Cu2CrS4, Fe substituting for Cu in a sheet, 1 in 8
functional: r2SCAN+rVV10
remark: doubtful
M$_{tot}$ per cell: 3 μ_B
maximum atom-resolved spin moment: 3.105 μ_B

LaRuCo2 (space group R3m), (11-20) surface, 8.3 Å film
functional: r²SCAN
specific surface energy: 1.6 J/m²

Ta2InSe2S2 (space group Cm), neutral Se vacancy, 35-atom cell
functional: MGGAC
density of states within about 0.4 eV of the Fermi energy: 0.402 states/eV per atom

(100)-oriented ScZr$_{2}$Au$_{6}$ surface (space group C2/m), 4.3 Å thick layer
functional: r²SCAN
specific surface energy: 1.7 J/m²